Calculated properties

With PET-MAD-S 1.6 (machine-learned potential), we obtain for BaTeSeS (Pmm2) an energy of mixing from BaTeSe2 and BaTeS2 in the P4mm structure of 10.93 meV/atom.
With DFT-LDA, we obtain for Ba2Te2SeS3 (Amm2) (remark: doubtful: it includes the strain energy of another functional's geometry) an energy of mixing from BaTeSe2 and BaTeS2 in the P4mm structure of 7.052 meV/atom.